When a neutral Y vacancy in B₂O₆ScY (R3̄) (40 atoms per supercell) is calculated with PBE, the average displacement of first-nearest-neighbor atoms away from the defect site is 0.153 angstrom and the largest displacement of a host atom is 0.156 angstrom.